First-principles data

Formula	Space group	Case	Functional	Result
YReOs2Si2	Cmmm	-	DFT-PBE	maximum first-shell bond length around osmium 2.786 Å
OsIrSe4	P2/m	under 1 GPa pressure	rVV10	maximum first-shell bond length around osmium 2.535 Å; volume strain ε_V -1.710 %
marcasite-type OsAs2	-	biaxially strained by +1% in the (010) plane	DFT-PBEsol	maximum first-shell bond length around osmium 2.496 Å; (010) out-of-plane strain -0.388 %
marcasite-type OsP2	Pnnm	-	DFT-PBE	maximum first-shell bond length around osmium 2.397 Å
OsPAs	Pmn21	at 4 GPa	DFT-PBE	maximum first-shell bond length around osmium 2.516 Å; volume strain ε_V -2.048 %
Os2Si3 (osmium sesquisilicide)	Pbcn	-	DFT-PBEsol	maximum first-shell bond length around osmium 3.045 Å